Simulation summary

Compound & Space group & System & Method & Remark & Result \\
\hline
TiMoS4 & P-6m2 & - & vdW-DF2 & doubtful & density of states N(E) averaged over approximately E$_F$ ± 0.2 eV 0.194 states/eV per atom \\
VFeBi & F-43m & - & SCAN & - & m$_e$* 0.65 m₀ \\
magnesium gallium oxide (MgGa$_2$O$_4$) & R3m, no. 160 & - & PBEsol+D3 & doubtful: it includes the strain energy of another functional's geometry & E$_f$ -2.31 eV atom⁻¹ \\
Al$_2$Mo$_5$Ru & P$\bar{4}$m2, no. 115 & +0.8% (110) biaxial strain & SevenNet-0 (machine-learned potential) & - & volume 15.4 Å³ per atom \\
gamma-InSe & R3m & +0.75% uniaxial strain along [11-20] & PBE+D3(BJ) & - & volume 29.4 Å³ per atom \\
BCOs & P6$_3$mc, no. 186 & - & optB86b-vdW & - & calculated band gap 0.00 eV \\
MoSe$_6$W$_2$ & - & ultrathin sheet & GLLB-SC & - & harmonic mean of the directional hole effective masses 0.492 m₀ \\
niobium oxide trichloride (NbOCl$_3$) & P$\bar{4}$2$_1$m, no. 113 & uniaxially strained by +1.2% along [100] & PET-OMat-S+D3(BJ) (machine-learned potential) & - & E$_{strain}$ 0.116 meV/atom; longitudinal stress in uniaxial tension (+) or compression (−) 0.121 GPa \\
Ge$_3$HfO$_8$ & Immm, no. 71 & - & PBEsol & - & E$_f$ -2.11 eV atom⁻¹ \\
BaO$_2$SV & Pmm2, no. 25 & uniaxially strained by +2.25% along [010], zero transverse strain & PBEsol & - & calculated band gap 0.00 eV \\
ordered Ge$_{0.5}$Si$_{2.5}$N$_4$ & R$\bar{3}$m, no. 166 & - & PBEsol+D3(BJ) & doubtful: it includes the strain energy of another functional's geometry & E$_f$ -1.09 eV atom⁻¹ \\
lead scandium tantalum oxide (Pb$_2$ScTaO$_6$) & Pmm2, no. 25 & - & PBE & - & m$_e$* 0.35 m₀ \\
Al$_2$BaO$_6$Zr & P4/mmm, no. 123 & - & PBEsol & - & elastic tensor component C$_{33}$ 354.5 GPa; elastic tensor component C$_{44}$ 145.6 GPa \\
ScSnSe2I & I-4m2 & +3% uniaxial strain along [001] & PET-OMAD-S (machine-learned potential) & - & volume 32.7 Å³ per atom \\
GeO$_6$SiSn & P2, no. 3 & - & PBEsol & - & volume 17.3 Å³ per atom \\
Ga$_3$GdO$_6$ & Cm, no. 8 & - & PBEsol & - & ⟨d⟩ from the Gd site to its 6 NNs 2.262 Å \\